r2SCAN meta-GGA gives a defect pair of a H interstitial defect and Mg at a substitutional site in diamond (carbon) (charge +1, Cs but nearly C3v symmetry) a bond length H-C (at the defect) of 1.015 Å and a net spin moment of 2 μB.
rev-vdW-DF2 predicts that the band of the scissor of PH2 bonded to Ge (one mode per cell) at the reacting site after the step PH3(g) → PH2* + H* (at two bonded surface atoms (bare Ge and bare Ge)) on otherwise H-covered Ge(110) (1.4 nm² cell) (remark: not checked against measurements; the product may have lower forms) has an infrared intensity (per cell, field normal to the surface) of 0.0 km/mol.